Calculated properties

K₃Dy₂YTe₆ (space group C2/m, No. 12) by r2SCAN+rVV10 → VB1–VB2 splitting 0.00 eV
Ac₂O₂(CO₃) (space group Cmcm, No. 63) by r2SCAN → VB1–VB2 splitting 0.00 eV
Sr₂HfTe₄ (space group Pbam, No. 55) by r2SCAN+rVV10 → VB1–VB2 splitting 0.29 eV
K₂HgSnTe₄ (space group I4̄2m, No. 121) by r2SCAN+rVV10 → VB1–VB2 splitting 0.04 eV
Mg₃In₂Se₆ (space group R3, No. 146) by r2SCAN+rVV10 → VB1–VB2 splitting 0.29 eV
Mg₂Ti₃O₈ (space group P6₃mc, No. 186) by r2SCAN → VB1–VB2 splitting 0.00 eV
La₂TiNbN₅ (space group Cmc2₁, No. 36) by r2SCAN → VB1–VB2 splitting 0.00 eV
Ag2GeO3 (space group Cmc21) by r2SCAN → VB1–VB2 splitting 0.00 eV
LaBiO3 (space group R3c) by r2SCAN → VB1–VB2 splitting 0.00 eV
C₁₈H₁₂FNO₃ (space group P1̄, No. 2) by r2SCAN+rVV10 → VB1–VB2 splitting 0.21 eV
Ca₆AsP₂N (space group P2₁/c, No. 14) by r2SCAN → VB1–VB2 splitting 0.00 eV
C₁₈H₁₂Cl₂N₂O₄ (space group P1̄, No. 2) by r2SCAN+rVV10 → VB1–VB2 splitting 0.77 eV
Rb2BeBr4 (space group P21/m) by r2SCAN+rVV10 → VB1–VB2 splitting 0.01 eV
Ba₆Rh₂AsBr₃ (space group C2/m, No. 12) by r2SCAN+rVV10 → VB1–VB2 splitting 0.26 eV
C₁₄H₂₀N₂NaO₂P (space group Cc, No. 9) by r2SCAN+rVV10 → VB1–VB2 splitting 0.00 eV
tin(II) fluoride (space group Cc, No. 9) by r2SCAN+rVV10 → VB1–VB2 splitting 0.42 eV
K2SO4 (space group Pnma) by r2SCAN → VB1–VB2 splitting 0.00 eV
Cs₆PbS₄ (space group P6₃mc, No. 186) by r2SCAN+rVV10 → VB1–VB2 splitting 0.00 eV
BeV2O6 (space group C2/c) by r2SCAN → VB1–VB2 splitting 0.00 eV
cubic potassium aluminate by r2SCAN → VB1–VB2 splitting 0.00 eV
Rb₂SmAcTe₄ (space group P2/m, No. 10) by r2SCAN+rVV10 → VB1–VB2 splitting 0.00 eV
MgSe₂O₆F₂ (space group P3̄, No. 147) by r2SCAN+rVV10 → VB1–VB2 splitting 0.01 eV
radium carbonate (space group Pnma, No. 62) by r2SCAN → VB1–VB2 splitting 0.00 eV
KAuCl₂ (space group R3̄m, No. 166) by r2SCAN+rVV10 → VB1–VB2 splitting 0.00 eV
SrCaMgBr₆ (space group P3̄1c, No. 163) by r2SCAN+rVV10 → VB1–VB2 splitting 0.03 eV
C₂H₅Cl (space group P2₁/c, No. 14) by r2SCAN+rVV10 → VB1–VB2 splitting 0.00 eV
Cs₂LaLuS₄ (space group P3̄m1, No. 164) by r2SCAN+rVV10 → VB1–VB2 splitting 0.00 eV
HP-rubidium triborate by r2SCAN → VB1–VB2 splitting 0.19 eV
Li₂AgBi₃Se₆ (space group C2/m, No. 12) by r2SCAN → VB1–VB2 splitting 0.24 eV
LiDyO₂ (space group P2₁/c, No. 14) by r2SCAN → VB1–VB2 splitting 0.00 eV
Cs₂RbK₂CuSb₂ (space group R3̄m, No. 166) by r2SCAN+rVV10 → VB1–VB2 splitting 0.00 eV
orthorhombic inverse perovskite Sr₃SiO by r2SCAN+rVV10 → VB1–VB2 splitting 0.00 eV